Calculated properties

compound & symmetry & system & method & remark & result \\
\hline
InGaZnO$_4$ quenched into the amorphous state at 3 K ps⁻¹ & - & Zn atom (bonded to 4 O; 3.34 Å from the defect) at interstitial H (charge -1; as H on metal; nearest metals Zn at 1.7 Å, Ga at 1.8 Å, Ga at 3.0 Å, Zn at 3.3 Å and Ga at 3.3 Å) & r2SCAN & not checked against measurements; a learned potential made the glass; usually not the lowest form at this charge; includes a lasting rearrangement of the glass; without the cell's charged background, about 0.2 eV higher per unit of positive charge; with the core hole its sign may differ & initial-state Zn 1s core-level shift (CLS) from the mean Zn binding energy in the defect-free film -0.30 eV; initial-state zinc 1s core-electron binding energy minus that of the same atom without the defect 0.28 eV \\
amorphous Si$_2$N$_2$O functionalized with NH$_2$ at 1.7/nm², OH at 3.4/nm² and NH at 3.4/nm² & - & reaction O-[C3H9Si]* + MoCl5 → O-MoCl4* + [C3H9Si]Cl at a full inhibitor layer of (dimethylamino)trimethylsilane (bound by SiMe3(NMe2) + H* → SiC3H9* + C2H7N; 2.5 per nm²), 1.18 nm² cell & HSE06-D3(BJ)//r²SCAN+rVV10 & not checked against measurements; from a constrained structure, not a true saddle; its edge-sharing tetrahedra may be unusually reactive; one patch of a glass that a learned potential made; the slab has a lower form & E$_{TS}$ relative to the separated reactants 1.26 eV \\
α-Al$_2$O$_3$(0001) hydroxylated to 15.3 bridge-bonded OH per nm² & - & ordered monolayer of the aminosilane C6H17NSi (O-H* + R-SiMe2(NMe2) → O-SiMe2R* + HNMe2, R = ethyl), 3.41 molecules per nm², 2 per cell & optB88-vdW on rev-vdW-DF2 geometries & this kind of calculation missed its lab check; such changes were mostly too negative & ΔΦ (vacuum level shift, no band bending) 0.51 eV \\
gas-phase reaction SiCl3(NHtBu) → SiCl3 + NHtBu & - & - & ωB97M-V//PBE0-D3(BJ) & not checked against measurements & ΔH$_{diss}$(298 K) of the bond 443.1 kJ/mol; Gibbs free energy change of the reaction at 298 K and 1 bar 385 kJ/mol; Gibbs free energy change of the reaction at 500 K and 1 bar 344 kJ/mol; Gibbs free energy change of the reaction at 700 K and 1 bar 303 kJ/mol \\
Ca$_5$Ir & Pnma & r2SCAN structure, axes c < a < b & PBEsol & - & average Fermi velocity 3.30 ×10⁵ m/s \\
isolated Al adatom on clean m-HfO$_2$(-111) & - & unreacted with the surface & HSE06+D3(BJ)//r²SCAN+rVV10 & the same calculation in r2SCAN+rVV10 missed its lab check; rests on an intact structure that is metastable against reacting with the surface & E$_b$ = E$_{slab}$ + E$_{atom}$ − E$_{slab}$+atom 2.37 eV \\
hydroxylated α-quartz SiO$_2$(0001) (9.7 geminal OH/nm²) & - & N atom (in C12H31N4W; bonded to 2 C and W) of reacted W(NtBu)2(NMe2)2 (turned into C12H31N4W (with H from the slab, on O)), coverage 0.70 per nm² & PBEsol ΔSCF on r²SCAN+rVV10 geometries & its lab check passed, but had no case like this; other products may be lower & binding energy E$_b$ of the nitrogen 1s level with respect to the vacuum level of the surface without adsorbates (calibrated to one measured line) 403.08 eV \\
GaN (P63mc) with Te on 2.78% of the N sites (1.2×10²¹ cm⁻³) & - & periodic array of neutral dopants, at the undoped r2SCAN lattice, no spin-orbit coupling & TASK on r²SCAN geometries & the same calculation in HSE06 missed its lab check & optical effective mass along the c axis (undoped host, rigid bands, same electron concentration) 0.409 m₀; optical effective mass normal to c of the undoped host at the same electron density in the rigid-band approximation 0.465 m₀ \\